Computed values

α-cristobalite SiO2(101) with 4.9 single silanols per nm², C atom (in C4H11O2Si; bonded to 3 H and O) of the adsorbed product of the step O-Si(nPr)(OMe)2* + H2O → O-Si(nPr)(OH)(OMe)* + MeOH (earlier: Si(nPr)(OMe)3 binds at O-H and loses OMe as MeOH), coverage 0.61 per nm²
functional: r²SCAN+rVV10
remark: the product may have lower forms
C–H bond length: 1.09 Å
C–O bond length: 1.43 Å
vertical position with respect to the top non-H surface atom prior to adsorption: 1.6 Å